DFT results

When a Sb-on-Si substitution in sinoite (disilicon dinitride oxide) (ground-state structure at each charge state q) is calculated with r2SCAN meta-GGA (remark: not checked against measurements), the relaxation volume (charge -1, Fermi level at the valence band top) is 16.8 Å³, the relaxation volume (charge -1, Fermi level at the conduction band bottom) is 6.1 Å³, the slope of the formation energy with tensile biaxial strain in the (001) plane (charge -1, Fermi level at the valence band top) is -285 meV/% and the slope of the formation energy with tensile strain under uniaxial stress along [100] (charge -1, Fermi level at the valence band top) is -175 meV/%. When ScRuSi (Pnma) ((011) top surface, current along [100], single crystal with fully diffuse surfaces) is calculated with r²SCAN + a Boltzmann size-effect model (remark: not checked against measurements; its bulk resistivity comes from a calculation that missed its lab check), the square-wire resistivity at 295 K (5 nm wide) is 187 μΩ cm, the square-wire resistivity at 295 K (10 nm wide) is 158 μΩ cm and the square-wire resistivity at 295 K (20 nm wide) is 145 μΩ cm. We ran ωB97M-V/SMD//B3LYP-D4 on the third transition state in the aqueous cleavage of the Si-O bond of Si(OSi(OH)3)2F-OSi(OH)3 (a cluster model of SiO2) by HF (3 further explicit waters, etchant at 1 mol/L, associative path; at this point: Si-O breaks) and found that its Si-O Wiberg bond order (bond to the leaving group) is 0.24, its intrinsic atomic orbital charge on the central Si is 2.02 e and its intrinsic atomic orbital charge on the leaving O is -0.87 e. We ran RPBE-D3//r²SCAN+rVV10 on acetic acid adsorbed on Si(111), with one CH3 on each top Si atom (molecular adsorption, coverage 0.87 nm⁻²) (remark: not checked against measurements) and found that its adsorption energy (negative if bound) is -0.24 eV. When the gas-phase reaction Ni(CH2CHCH2)2 → Ni(CH2CHCH2) + CH2CHCH2 is calculated with a collision-limit estimate on CCSD(T)//PBE0-D3(BJ) with Lindemann falloff (remark: not checked against measurements; a large T1 diagnostic; the program warned about an electronic state), the log10 of an upper bound on the rate constant in s⁻¹ (300 °C, in 100 Pa of N2) is -14.1. When the gas-phase DEA reaction MnCl(CO)2 + e⁻ → Mn(CO)2⁻ + Cl is calculated with r²SCAN-D4//ωB97X-D3(BJ) (remark: not checked against measurements; a ground state's spin is unsure), the thermochemical threshold energy at 0 K is 3.12 eV. We ran r²SCAN-D4//PBE0-D3(BJ) on the gas-phase reaction Al(N(CH3)2)2Cp → Al(CH3NCH2)Cp + HN(CH3)2 (remark: not checked against measurements) and found that its reaction enthalpy at 298 K is 241.3 kJ/mol. We ran r²SCAN on HSE06 geometries on Zn on the Ga site in InGaZnO<sub>4</sub> (indium gallium zinc oxide) (No. 10) (Ga and Zn ordered in rows, charge +1, spin 1, about Cs symmetry, nucleus: Zn with 5 O at 1.93 to 2.18 Å, part of the defect, 2.07 Å from the atom with the most spin) (remark: a mean over unlike nuclei or directions; the isotropic part lacks core polarization) and found that its isotropic ⁶⁷Zn hyperfine coupling a is -29.4 MHz and its axial ⁶⁷Zn hyperfine coupling b (A∥ = a + 2b) is 3.21 MHz.